At the rev-vdW-DF2 level, AlHCl2* dissociating to AlHCl* + Cl* on Al/Cu-terminated η2-CuAl(001) (b < c < a) shows an aluminum-chlorine distance in the activated complex (bond being broken) of 3.31 Å, a ν‡ (magnitude of the imaginary frequency, fixed slab) of 78 1/cm, a q_ads(TS), net Bader charge of -1.42 e and a zero-point energy correction to the forward activation energy of 0.00 eV.